HSE run on Ni₆In₂N [Fm3̄m] (remark: doubtful: it includes the strain energy of another functional's geometry) finished: formation energy from the elements = -0.10 eV atom⁻¹
LDA run on CrGa2Sb2 [Ibam], (010) surface, 17.5 Å film finished: net spin moment = 0.38 μB/atom
r²SCAN run on Sc₄RhPd₂Ga(101̄0) [R3̄m], 6.7 Å film finished: mean NN distance = 2.673 Å, film thickness t from the outermost nuclear positions = 5.437 Å, closest atom–atom distance = 2.532 Å
AM05 run on LaInZnTe2Se [Pm] (remark: doubtful: it includes the strain energy of another functional's geometry) finished: formation energy from the elements = -0.83 eV atom⁻¹
HISS+SOC run on AgF₂(010) [Pbcn], 15.9 Å film (remark: doubtful: it includes the strain energy of another functional's geometry) finished: E_surf = 0.86 J/m²
vdW-DF2 run on CsKZnSn [P2₁/m], V_{Sn}⁰ center, 32-atom cell finished: calculated widest DOS gap near the Fermi level E_F = 0.206 eV, calculated energy separation between the highest filled and lowest empty states = 0.053 eV
BEEF-vdW run on RuNi₂Cu [P4/mmm] (remark: doubtful: it includes the strain energy of another functional's geometry) finished: formation energy from the elements = 0.09 eV atom⁻¹
optPBE-vdW run on Co₃RhAs₄P₄ [P1] finished: optical absorption threshold at 10 per micron = 0.958 eV, reflectance at 589 nm = 50.78 %, refractive index at 589 nm = 5.282, k (589 nm) = 1.862, refractive index at 193 nm = 1.430, k (193 nm) = 2.575
HSE run on MgCdZn₂O₄(100) [I4̄m2], 11.1 Å film finished: calculated E_g (direct) = 2.522 eV
GGA-PBEsol run on HfNi4Au [F-43m], Co substituting for Ni, 1 in 16 finished: density of states N(E) averaged over approximately E_F ± 0.4 eV = 0.846 states/eV per atom, spin polarization ratio near the Fermi energy = -4.41 %, net spin magnetic moment per cell = 0.454 Bohr magnetons, maximum local spin moment = 0.356 Bohr magnetons
TM run on Ti₃Ta₂Nb₂Ru₇ [Pm], V_{Ta}⁰ center (site 1 of 2), 28-atom cell finished: density of states N(E) averaged over approximately E_F ± 0.4 eV = 0.624 states/eV per atom
r2SCAN+D3(BJ) run on K₂IrF₆ [P3̄m1], Hᵢ⁰ center, 27-atom cell finished: net spin magnetic moment per cell = 2 Bohr magnetons, maximum local spin moment = 0.521 Bohr magnetons
GGA-PBEsol run on Ge₃C₂(110) [Imm2], 8.1 Å film finished: E_surf = 1.77 J/m²
GGA-PBEsol run on Mg₂YGa₄ [C2/c] finished: density of states N(E) averaged over approximately E_F ± 0.4 eV = 0.418 states/eV per atom
PET-OMAD-S (machine-learned potential) run on BaCaSc8Ga10 [I4/mmm] finished: bulk modulus B = 67 GPa
HSE run on PdZn₅(101̄0) [P6̄2m], 8.2 Å film finished: work function Φ = 3.81 eV